First-principles data

Calculations on a Ga-for-Cu substitution in MnPtCu₂ in I4/mmm (6.25% Ga) with HSEsol yield a density of states within about 0.4 eV of the Fermi level of 0.258 states/eV per atom, a spin polarisation near the Fermi level of -16.47 %, a net spin moment of the cell of 35.38 μB and a largest spin moment on one atom of 4.285 μB.

With GGA-PBEsol, we obtain for a neutral missing Zr atom in HfZrO₄ (HZO) in I4₁md (48-atom cell) a net spin moment of the cell of 4 μB and a largest spin moment on one atom of 0.622 μB.

With HSE, we obtain for the (010) surface of IrCo₅ in Cm (6.4 Å film) a work function of 4.37 eV.

With r²SCAN, we obtain for the (110) surface of NbWMo₂ in F-43m (6.7 Å film) a mean distance to the nearest neighbour of 2.694 Å, a distance between the film's outermost nuclei of 4.559 Å and a shortest distance between two atoms of 2.671 Å.

Calculations on an O-for-N substitution in Ti₇GaN₂ in Fm-3m (1 in 8) with HSE (remark: doubtful: the average over energy may be far from the value at the Fermi level itself, and can even change the other way) yield a density of states within about 0.4 eV of the Fermi level of 0.654 states/eV per atom.

With GGA-PBEsol, we obtain for V₂Ru in Cmcm a density of states within about 0.2 eV of the Fermi level of 0.692 states/eV per atom.

With vdW-DF-cx, we obtain for a neutral missing Ag atom (site 2 of 2) in MgAg₆Bi in P-6m2 (24-atom cell) a density of states within about 0.4 eV of the Fermi level of 0.334 states/eV per atom.

With GGA-PBEsol, we obtain for a Li-for-Ag substitution (next to 9 Ag and 1 Sc) in ScAg₅ in P4/mmm (1 in 20) a density of states within about 0.4 eV of the Fermi level of 0.447 states/eV per atom.

Calculations on the (001) surface of ZrCrB in P4/nmm (20.1 Å film) with rev-vdW-DF2 yield a calculated band gap of 0.00 eV.

With HISS, we obtain for Sc₃Rh₄Zn in R-3m a density of states within about 0.2 eV of the Fermi level of 0.207 states/eV per atom.

Calculations on La₄Co₃NiO₁₀ in P-1 with HSE yield a mean distance from Co to its 4 nearest neighbours of 1.935 Å.

Calculations on a Sn-for-Pd substitution in TaPd₂ in Immm (1 in 18) with GGA-PBEsol yield a substitution energy of 0.50 eV.